Calculated properties

clean (-111) face of HfO2 in the monoclinic phase, C atom (bonded to H, 2 C and Hf; one of 5 alike) of intact adsorbed HfCp(NMe2)3, surface concentration Γ = 0.76 nm⁻²
functional: r²SCAN ΔSCF on r²SCAN+rVV10 geometries
remark: its lab check passed, but had no case like this
C 1s BE (vs. E_vac of the adsorbate-free surface, one-point calibration to experiment): 289.74 eV

am-SiO2 with a surface OH concentration of 4.1 per nm², C atom (in C2H6Si; bonded to 3 H and Si; one of 2 alike) of the adsorbed product of the step O-H* + O-SiMe2(NMe2)* → (O)2SiMe2* + HNMe2 (earlier: SiMe2(NMe2)2 binds at O-H and loses NMe2 as HNMe2), surface concentration Γ = 0.69 nm⁻²
functional: PBEsol ΔSCF on r²SCAN+rVV10 geometries
remark: its lab check passed, but had no case like this; one small patch, and a learned potential made the glass; the surface is metastable, as it has a lower form; the product may have lower forms
C 1s BE (vs. E_vac of the adsorbate-free surface, one-point calibration to experiment): 290.12 eV

clean Ru(0001) surface, C atom (bonded to 2 H, C and Ru) of intact adsorbed RuCpEt(CO)2, surface concentration Γ = 0.99 nm⁻²
functional: RPBE ΔSCF on r²SCAN+rVV10 geometries
remark: its lab check passed, but had no case like this; at best metastable, as a reacted form is lower
C 1s core-level binding energy (CLBE, Fermi-level reference, aligned to one measured peak): 283.53 eV

clean Mo(110) surface, C atom (in CO; bonded to O, and to 3 Mo of the surface) of the adsorbed product of the step W(CO)6 → W(CO)5* + CO*, surface concentration Γ = 0.89 nm⁻²
functional: RPBE ΔSCF on r²SCAN+rVV10 geometries
remark: its lab check passed, but had no case like this; the product may have lower forms
C 1s core-level binding energy (CLBE, Fermi-level reference, aligned to one measured peak): 284.51 eV